DFT results

Ta4NbGe3 (No. 140), (1 0 0)-oriented surface, 10.1 Å film | HISS | WF 4.46 eV
Ti4GeC2Bi (No. 187), neutral Bi_{Ti} center (site 2 of 2), 32-atom cell, from the pure elements | vdW-DF3-opt2 | ΔEf 5.74 eV
RbCaVI6 (No. 149) | HSE06 | highest spin magnetic moment among all atomic sites 2.091 μB
MoZnInF6 (P312), neutral Cu interstitial, 27-atom cell | HSE06 (remark: doubtful) | computed largest energy gap near the Fermi level 1.597 eV